First-principles data

beta-Si3N4 [P63/m, no. 176], O_i–O_i, charge -1, spin 1/2, about C1 symmetry, nucleus: N with 1 N at 1.36 Å and 2 Si at 1.71 to 2.14 Å, part of the defect and with the most spin; HSE; ¹⁴N principal hyperfine coupling constant (smallest in magnitude): 4.24 MHz; ¹⁴N principal hyperfine coupling constant (middle by magnitude): 6.52 MHz; ¹⁴N HFC tensor principal value of greatest magnitude: 120 MHz; core polarisation term of the ¹⁴N isotropic HFCC: -38.6 MHz